Calculations on a (11-20)-oriented MgCdSSe surface (space group R3m, no. 160) (thickness t = 6.2 Å) with HSE06 yield a CBM depth below vacuum of 3.38 eV.
With optB88-vdW, we obtain for a two-dimensional (2D) nanosheet of BaSnPCl (space group R3m, no. 160) (1 layer thick) (remark: doubtful) a CBM depth below vacuum of 3.70 eV.